Simulation summary

Q: What does DFT (PBE) give for a freestanding sheet of ordered Mg0.5Cd0.5Cl2 (in the unit cell of MgZnCl4)?
A: The ⟨dNN⟩ is 2.526 Å, the thickness between the outermost atoms is 3.019 Å and the average distance from the Cd site to its 6 nearest neighbors is 2.618 Å.

Q: What does r2SCAN meta-GGA give for CoAl (#221) (in the unit cell of RuAl)?
A: The ⟨dNN⟩ is 2.583 Å and the average distance from the Co site to its 8 nearest neighbors is 2.583 Å.

Q: What does r2SCAN meta-GGA give for Ba4PdO6 (#167) (ε_biax = +2.4% in the (10-10) plane, all other strains zero)?
A: The ⟨dNN⟩ is 2.331 Å, the d_min(Ba–first shell) is 2.652 Å and the maximum first-shell bond length around barium is 3.031 Å.

Task: estimate the DFT (PBE) result for ordered Si0.5Ge0.25Sn0.25 (#156) (ε_biax = +3% in the (0001) plane, all other strains zero).
Answer: ⟨dNN⟩ 2.526 Å, d_min(Ge–first shell) 2.466 Å and maximum first-shell bond length around germanium 2.558 Å

Q: What does DFT (PBE) give for MgPb2Zn5Te8 (#156) (in the unit cell of MgCd2Zn5Te8)?
A: The ⟨dNN⟩ is 2.684 Å and the average distance from the Pb site to its 4 nearest neighbors is 3.041 Å.

Task: estimate the r2SCAN meta-GGA result for a freestanding sheet of ordered NbS1.5Se0.5.
Answer: ⟨dNN⟩ 2.480 Å, thickness between the outermost atoms 3.467 Å, length of lattice vector a 3.383 Å, lattice constant b 11.70 Å and average distance from the Nb site to its 6 nearest neighbors 2.511 Å

Task: estimate the PBE+D3(BJ) result for SnSSe (#160) (in the unit cell of WSSe).
Answer: ⟨dNN⟩ 2.648 Å and average distance from the Sn site to its 6 nearest neighbors 2.697 Å

Q: What does DFT (PBEsol) give for Nb4VC5 (#166) (ε_biax = +2% in the (11-20) plane, all other strains zero)?
A: The ⟨dNN⟩ is 2.206 Å, the d_min(Nb–first shell) is 2.229 Å and the maximum first-shell bond length around niobium is 2.265 Å.

Q: What does DFT (PBEsol) give for a sheet of CaCl2 (+3% uniaxial strain in its plane, at right angles to a shortest lattice vector, other dimensions held)?
A: The ⟨dNN⟩ is 2.730 Å, the thickness between the outermost atoms is 2.720 Å, the d_min(Cl–first shell) is 2.730 Å and the maximum first-shell bond length around chlorine is 2.756 Å.

Q: What does DFT (PBE) give for ordered Mg0.5Zn0.5Te (#156) (in the unit cell of CdZnTe2)?
A: The ⟨dNN⟩ is 2.742 Å and the average distance from the Mg site to its 4 nearest neighbors is 2.813 Å.

Task: estimate the DFT (PBEsol) result for In2Ga2PAs3 (Pm) (-3.6% biaxial strain in the (001) plane, other dimensions held).
Answer: ⟨dNN⟩ 2.405 Å, d_min(P–first shell) 2.323 Å and maximum first-shell bond length around phosphorus 2.508 Å

Task: estimate the DFT (PBEsol) result for La3TaO7 (#20) (in the unit cell of Y3TaO7).
Answer: ⟨dNN⟩ 2.090 Å and average distance from the La site to its first coordination shell 2.359 Å

Q: What does r2SCAN meta-GGA give for skutterudite LaRu4P12 (uniaxial [001] strain of +1%, laterally clamped)?
A: The ⟨dNN⟩ is 2.364 Å, the d_min(Ru–first shell) is 2.368 Å and the maximum first-shell bond length around ruthenium is 2.378 Å.

Task: estimate the r2SCAN meta-GGA result for MgCo6Si6 (#191) (in the unit cell of MgCo6Ge6).
Answer: ⟨dNN⟩ 2.405 Å and average distance from the Si site to its first coordination shell 2.466 Å

Task: estimate the DFT (PBEsol) result for Fe3Co2Ni (#123) (ε_biax = -3.6% in the (001) plane, all other strains zero).
Answer: ⟨dNN⟩ 2.371 Å, d_min(Co–first shell) 2.367 Å and maximum first-shell bond length around cobalt 2.752 Å

Task: estimate the DFT (PBEsol) result for SnSi2Ge3 (Imm2) (-3% uniaxial strain along [010], other dimensions held).
Answer: ⟨dNN⟩ 2.399 Å, d_min(Sn–first shell) 2.581 Å and maximum first-shell bond length around tin 2.605 Å

Q: What does DFT (PBEsol) give for AlGaPAs (#26) (+2.4% shear deformation between [001] and [010])?
A: The ⟨dNN⟩ is 2.386 Å, the d_min(As–first shell) is 2.435 Å and the maximum first-shell bond length around arsenic is 2.454 Å.

Task: estimate the DFT (PBE) result for LuTaO4 (#119) (in the unit cell of ScTaO4).
Answer: ⟨dNN⟩ 1.988 Å and average distance from the Lu site to its 6 nearest neighbors 2.158 Å

Task: estimate the DFT (PBE) result for Nb3Mo3CoAg (#146) (ε_biax = +1.5% in the (0001) plane, all other strains zero).
Answer: ⟨dNN⟩ 2.571 Å, d_min(Ag–first shell) 2.863 Å and maximum first-shell bond length around silver 2.894 Å

Task: estimate the DFT (PBEsol) result for PbSiGe2 (#156) (+1.2% shear deformation between [11-20] and [1-100]).
Answer: ⟨dNN⟩ 2.490 Å, d_min(Ge–first shell) 2.413 Å and maximum first-shell bond length around germanium 2.724 Å

Task: estimate the DFT (PBEsol) result for CuPt-ordered GaP0.5As0.5 (ε_biax = +2% in the (0001) plane, all other strains zero).
Answer: ⟨dNN⟩ 2.405 Å, d_min(Ga–first shell) 2.370 Å and maximum first-shell bond length around gallium 2.465 Å

Q: What does DFT (PBE) give for AlSn (P63/mmc) (on the lattice of GaSn)?
A: The ⟨dNN⟩ is 2.949 Å and the average distance from the Al site to its 8 nearest neighbors is 2.954 Å.

Q: What does DFT (PBE) give for a freestanding sheet of HfTiSe2Te2?
A: The ⟨dNN⟩ is 2.680 Å, the thickness between the outermost atoms is 3.727 Å, the length of lattice vector a is 3.726 Å, the lattice constant b is 6.512 Å and the average distance from the Ti site to its 6 nearest neighbors is 2.670 Å.

Task: estimate the DFT (PBE) result for Cd3Zn5S5Se3 (Cm) (+1.6% uniaxial strain along [010], other dimensions held).
Answer: ⟨dNN⟩ 2.440 Å, d_min(Cd–first shell) 2.553 Å and maximum first-shell bond length around cadmium 2.654 Å

Q: What does DFT (PBEsol) give for Hf2Pd (#139) (in the unit cell of Hf2Au)?
A: The ⟨dNN⟩ is 2.909 Å and the average distance from the Pd site to its 12 nearest neighbors is 3.008 Å.

Task: estimate the DFT (PBEsol) result for AuAlO2 (C2/m) (on the lattice of AuCrO2).
Answer: ⟨dNN⟩ 1.982 Å and average distance from the Al site to its 6 nearest neighbors 1.949 Å

Task: estimate the DFT (PBEsol) result for Cd4Zn2S3Se3 (P3m1) (+3% shear strain between [11-20] and [0001]).
Answer: ⟨dNN⟩ 2.481 Å, d_min(Cd–first shell) 2.510 Å and maximum first-shell bond length around cadmium 2.637 Å

Task: estimate the DFT (PBEsol) result for ordered Sn0.5Si0.5O2 (#65) (ε_biax = +1.5% in the (001) plane, all other strains zero).
Answer: ⟨dNN⟩ 1.859 Å, d_min(Si–first shell) 1.792 Å and maximum first-shell bond length around silicon 1.872 Å

Task: estimate the DFT (PBE) result for La2TeO6 (#148) (remark: doubtful).
Answer: ⟨dNN⟩ 2.041 Å, length of lattice vector a 5.933 Å, cell length c 13.50 Å and average distance from the Te site to its 6 nearest neighbors 1.944 Å

Q: What does DFT (PBE) give for Ba3SnTi2O9 (#123) (in the unit cell of Pb3SnTi2O9)?
A: The ⟨dNN⟩ is 2.153 Å and the average distance from the Ba site to its 12 nearest neighbors is 2.843 Å.

Task: estimate the DFT (PBEsol) result for Mg3Bi2 (#164) (in the unit cell of Mg3Sb2).
Answer: ⟨dNN⟩ 2.899 Å and average distance from the Bi site to its 7 nearest neighbors 2.957 Å

Q: What does DFT (PBE) give for Nb5C6 (P63/mcm) (on the lattice of Nb5N6)?
A: The ⟨dNN⟩ is 2.163 Å and the average distance from the C site to its 5 nearest neighbors is 2.172 Å.